Within DFT-PBEsol, the band of the bend of OH bonded to Si (mixed with the rock of CH3 bonded to C; rock of CH3 bonded to N; the highest in wavenumber of 3 such; 2 modes per cell) at the reacting site before the step (O)2Hf(NEtMe)2* + H2O → (O)2Hf(NEtMe)(OH)* + HNEtMe (earlier: Hf(NEtMe)4 binds at O-H and loses NEtMe as HNEtMe, then the grafted group loses NEtMe as HNEtMe to another O-H) on amorphous SiO2 with 4.1 OH per nm² (1.5 nm² cell) (remark: such values missed their lab check in r2SCAN+rVV10; one small patch, and a learned potential made the glass) is found to have a harmonic band position averaged over modes with intensities as weights of 1079 1/cm. Within rev-vdW-DF2, the band of the antisymmetric C-H stretch of CH3 bonded to N (the lower in wavenumber of 2 such; 2 modes per cell) at the reacting site after the step Si-H* + Mo(NtBu)2(NMe2)2 → Si-Mo(NtBu)2(NMe2)* + HNMe2 on H/Si(100)-(2×1) at 1 ML coverage (one H on each dimerized Si) (lateral cell size 1.2 nm²) (remark: the product may have lower forms) is found to have a harmonic band position averaged over modes with intensities as weights of 2929 1/cm. Within DFT-PBEsol, the band of the symmetric N-H stretch of weakly hydrogen-bonded NH2 bonded to Si (6 modes per cell) at the reacting site before the step N-H* + HfBr4 → N-HfBr3* + HBr on β-Si3N4(0001) (NH2: 6.0 nm⁻², NH: 6.0 nm⁻²) (lateral cell size 1.5 nm²) (remark: such values missed their lab check in r2SCAN+rVV10) is found to have a harmonic band position averaged over modes with intensities as weights of 3368 1/cm.